{"formula": "Nb5Mo", "sg": "C2/m", "case": "(310)-oriented surface", "xc": "r2SCAN", "electron work function [eV]": 3.99}
{"formula": "Y2NiIr3", "sg": "R-3m", "case": "(01-12)-oriented surface, spin-paired calculation", "xc": "r2SCAN", "electron work function [eV]": 3.66}
{"formula": "Ti2CuSi2", "sg": "C2/m", "case": "(10-1)-oriented surface", "xc": "r2SCAN", "electron work function [eV]": 3.89}
{"formula": "HfCoSi", "sg": "Pnma", "case": "(210)-oriented surface", "xc": "r2SCAN", "electron work function [eV]": 4.37}
{"formula": "GdMnB4", "sg": "Pbam", "case": "(211)-oriented surface", "xc": "r2SCAN", "electron work function [eV]": 3.83}
{"formula": "ZnZr8N4", "sg": "I4/m", "case": "(100)-oriented surface", "xc": "r2SCAN", "electron work function [eV]": 3.50}
{"formula": "La6Ge2SbTe3", "sg": "C2/m", "case": "(11-2)-oriented surface", "xc": "r2SCAN+rVV10", "electron work function [eV]": 3.28}
{"formula": "CaPd4Sb2", "sg": "P42/mnm", "case": "(310) surface", "xc": "r2SCAN", "electron work function [eV]": 4.11}
{"formula": "hexagonal MnPtGa", "sg": "P6_3/mmc", "case": "(10-13)-oriented surface", "xc": "r2SCAN", "electron work function [eV]": 4.31}
{"formula": "Pr2NdSi2", "sg": "P4/mbm", "case": "(100)-oriented surface", "xc": "r2SCAN", "electron work function [eV]": 2.77}
{"formula": "NaNdPt4", "sg": "F-43m", "case": "(100)-oriented surface", "xc": "r2SCAN+rVV10", "electron work function [eV]": 3.75}
{"formula": "CaPt4Ga2", "sg": "P4_2/mnm", "case": "(111)-oriented surface", "xc": "PBEsol", "electron work function [eV]": 4.00}
{"formula": "AgRhTe4", "sg": "P2/m", "case": "(101)-oriented surface", "xc": "r2SCAN+rVV10", "electron work function [eV]": 5.02}
{"formula": "Pt2GaSi2", "sg": "P6_3/mmc", "case": "(0001)-oriented surface", "xc": "r2SCAN", "electron work function [eV]": 4.66}
{"formula": "YGe3", "sg": "Cmcm", "case": "(131)-oriented surface", "xc": "r2SCAN", "electron work function [eV]": 3.90}
{"formula": "GdIn", "sg": "P4/mmm", "case": "(110)-oriented surface", "xc": "r2SCAN", "electron work function [eV]": 3.34}